Fe2Mo3O12 (space group Pbcn)
functional: r2SCAN+U
formation energy: -1.85 eV per atom
lab value: Fe2Mo3O12 (P21/c): formation enthalpy = -702 kcal/mol, or -1.79 eV/atom (298 K)

orthorhombic LaYO3 (space group Pnma)
functional: r2SCAN
high-frequency dielectric constant ε_∞ (r2SCAN): 4.25

K2Pb2Se3 (space group C2/c)
functional: r2SCAN+rVV10
K_0: 19 GPa

TaNbTe4 (space group P1)
functional: PBEsol+DMFT at 600 K with a fixed double counting, paramagnetic
PM-state E_gap (DMFT): 0.0 eV
m*/m_band (DMFT): 1.00
Sommerfeld coefficient γ per formula unit from DMFT: 5.9 mJ/(mol K²)
maximum DMFT instantaneous local moment √⟨m_z²⟩: 1.75 μB
largest long-lived local moment of the paramagnet along a single axis from dynamical mean-field theory: 0.10 μB

rock salt strontium monosulfide
functional: derived from diffusion Monte Carlo on cohesion (with LDA's fixed nodes) and from the RPA on formation and cohesion (on r2SCAN's orbitals)
RPA underbinding in the cohesive energy: 0.14 eV per atom

YCoGa (space group Pnma), compare: mixture
functional: LDA against the same mixture
ΔE_LDA vs. competing-phase mixture: -93 meV/atom

CsBaPO4 (space group P21/m), (10-1) surface
functional: r2SCAN
specific surface energy: 0.28 J/m^2

K2 S5 Sn2 (space group No. 15)
functional: r2SCAN+rVV10
formation energy: -0.94 eV per atom

Mg2 O3 Zn1 (space group No. 164)
functional: AFQMC on cohesion (against r2SCAN)
AFQMC correction to the cohesive energy: -0.07 eV per atom

As4 Cd1 In2 Si1 (space group No. 121)
functional: AFQMC on cohesion (against r2SCAN)
AFQMC correction to the cohesive energy: 0.07 eV per atom

Be3 Co1(001) surface (space group No. 139)
functional: r2SCAN
specific surface energy: 2.68 J/m^2

1T-Li2MnO2
functional: r2SCAN+U
largest atom-resolved magnetic moment: 4.28 μB
J_s: 0.00 T
ferromagnetic stabilization energy relative to the lowest competing magnetic order: -20 meV per magnetic atom

C3 Ta2 Zr1 (space group No. 71)
functional: revTPSS
magnetic moment: 0.00 Bohr magnetons per atom

F7 Hf1 Y1 (space group No. 4)
functional: G0W0 with spin-orbit coupling
calculated bandgap energy: 11.61 eV

S2 U1 Y1 (space group No. 166)
functional: r2SCAN
formation energy: -2.01 eV per atom

Mg2 O3 V1 (space group No. 12)
functional: r2SCAN+U
volume: 9.6 Å³/atom

Mo1 O7 Te2 (space group No. 14)
functional: r2SCAN
K_0: 29 GPa

Mn3 Pd5 (space group No. 65)
functional: r2SCAN
formation energy: -0.48 eV per atom

As1 Sc1 Te1 (space group No. 62)
functional: HSE06
calculated direct band gap: 0.67 eV
calculated E_g^SOC: 0.48 eV

C3 Hf2 V1 (space group No. 71)
functional: r2SCAN
D_calc: 10.84 g/cm³
energy above the convex hull of competing phases: 147 meV/atom
crystal binding energy relative to isolated atoms: 7.49 eV per atom
density of states at the Fermi energy: 0.35 per eV per atom

Mg3ZnO4 (space group Cm)
functional: r2SCAN
magnetic moment: 0.00 Bohr magnetons per atom

La2Hf2O7 (space group Cmc21)
functional: HSE06
calculated direct band gap: 5.67 eV

K1 Rb1 S1 (space group No. 62)
functional: r2SCAN+rVV10
K_0: 22 GPa

Mo1 Re1 Ta2 (space group No. 225)
functional: r2SCAN
K_0: 272 GPa

Ca5 H2 O6 (space group No. 164)
functional: HSE06
calculated bandgap energy: 5.64 eV

Ba1 F1 Na1 Te1 (space group No. 129)
functional: diffusion Monte Carlo on cohesion (with LDA's fixed nodes, against r2SCAN+rVV10)
DMC correction to the cohesive energy: -0.10 eV per atom

B1 O6 V3 (space group No. 62)
functional: r2SCAN+U+rVV10
formation energy: -2.58 eV per atom

Ir1 Mn5(010) surface (space group No. 65)
functional: r2SCAN
specific surface energy: 1.70 J/m^2

Ba2 Hf1 O4 (space group No. 139)
functional: r2SCAN
magnetic moment: 0.00 Bohr magnetons per atom

Co1 Cr3 Mg2 S8 (space group No. 166)
functional: r2SCAN
magnetic moment: 0.00 Bohr magnetons per atom

Gd1 Pd1 Zn1(11-21) surface (space group No. 189)
functional: r2SCAN
specific surface energy: 1.13 J/m^2

Ca2 F6 Mn1 (space group No. 164)
functional: HSE06
largest atom-resolved magnetic moment: 4.39 μB
J_s: 0.00 T
ferromagnetic stabilization energy relative to the lowest competing magnetic order: -4 meV per magnetic atom